Computed values

Ag4 Ca1 P2 [P4$_2$/mnm] by PET-OMat-S (machine-learned potential) -> softest optical mode frequency at q = 0 (negative if unstable) 42.38 cm^-1
Ba1 F6 V1 [R-3m] by PBEsol -> softest optical mode frequency at q = 0 (negative if unstable) 19.80 cm^-1
Pd1 Rh1 Ti4 [P4/mmm] by PBEsol -> softest optical mode frequency at q = 0 (negative if unstable) 104.5 cm^-1
C1 Hf2 Ru6 [Fm-3m] by PET-OMat-S (machine-learned potential) -> softest optical mode frequency at q = 0 (negative if unstable) 94.45 cm^-1